Simulation summary

Compound, Symmetry, Theory, ΔHf [eV per atom], experiment
double perovskite lanthanum magnesium titanate, -, DFT (r2SCAN), -3.57, -
phosphorus trioxide, No. 11, r²SCAN+rVV10, -1.63, "formation enthalpy -1640 kJ/mol (monoclinic, 298 K)"
spinel magnesium gallate, -, hybrid DFT (HSE06), -2.23, -
Sc10C3Sb4, I4/mmm, DFT (r2SCAN), -0.94, -
Ta2 Te3, No. 12, vdW-DF3-opt2, -0.34, -
ScNiSn, P-62m, r²SCAN+rVV10, -0.68, -
Sr3W2O9, C2/c, hybrid DFT (HSE06), -2.69, -
Cd1 Mg4 Se5, No. 36, r²SCAN+rVV10, -1.31, -
Ge4 O9 Sr1, No. 5, DFT (r2SCAN), -2.08, -
CdSb4Te7, P-3m1, HSE06+D3, -0.17, -
ZrMoN, P4/nmm, DFT (r2SCAN), -1.29, -
Ca3 Ga2 O6, No. 7, hybrid DFT (HSE06), -2.52, -
gallium antimonide, No. 139, r²SCAN+rVV10, 0.07, "GaSb (zincblende, F-43m): formation enthalpy -43.9 kJ/mol (300 K)"
Ga2 O4 V1, No. 74, r²SCANh, -2.24, -
rocksalt yttrium monoxide, -, r²SCAN+rVV10, -3.07, -
Hf3 Re1, No. 71, DFT (PBEsol), -0.18, -
C1 Hf4 N1 Sn2, No. 164, DFT (r2SCAN), -0.96, -
Mn1 Nb2, No. 139, DFT (r2SCAN), 0.06, -
Co1 O6 Y3, No. 36, r²SCANh, -3.25, -
copper selenophosphate, No. 121, r²SCAN+rVV10, -0.19, -
Al3 Co14 Pr2, No. 166, DFT (r2SCAN), -0.06, -
N1 Ti3, No. 167, DFT (r2SCAN), -1.07, -
copper magnesium tin selenide, No. 121, r²SCAN+rVV10, -0.60, -
As3 Cd2 P1 Si2, No. 5, DFT (r2SCAN), -0.22, -
Gd1 Th5, No. 65, DFT (r2SCAN), 0.04, -
Si3 Ti4 V1, No. 162, DFT (r2SCAN), -0.80, -
B6 Nb2 V1, No. 191, DFT (r2SCAN), -0.75, -
Au3 In1 Mg4, No. 166, DFT (r2SCAN), -0.48, -
Sc2GeTe4, C2/m, r²SCAN+rVV10, -1.00, -
Pb8ZrTi7O24, Pm-3m, hybrid DFT (HSE06), -2.35, -
Bi10 Ra11, No. 71, r²SCAN+rVV10, -1.02, -
As2 Be1 Si1, No. 33, r²SCAN+rVV10, -0.28, -